Calculated properties

crystal & system & method & remark & charge-state transition level (0/−2) under the CBM [eV] \\
\hline
a-InGaZnO4 (cooled at 270 K/ps) with interstitial O & at a site where it rests at charge 0 as a peroxide ion, with O bonded to Ga at 2.10 Å, In at 2.19 Å, Ga at 2.28 Å, and O bonded to In at 2.22 Å, In at 2.24 Å & hybrid DFT (HSE06) & a learned potential made the glass; not checked against measurements, and a related check on crystals missed; the RPA puts such levels lower in energy; one site in one model; includes a lasting rearrangement of the glass & 1.16 \\